Ca4Pt3 [R-3m], (0001) surface, 7.9 Å film | HSE | DOS within ~0.2 eV of E_F: 0.248 states/eV per atom
PdAgSn4 [P4/mmm] | HSE | DOS within ~0.2 eV of E_F: 0.334 states/eV per atom
HfAuAl [P-6m2], (11-20) surface plane, film thickness 11.0 Å | GGA-PBEsol | DOS within ~0.2 eV of E_F: 0.761 states/eV per atom
Sc3Hf2NbN6 [C2/m], (010) surface plane, film thickness 9.4 Å | GGA-PBEsol | DOS within ~0.2 eV of E_F: 0.548 states/eV per atom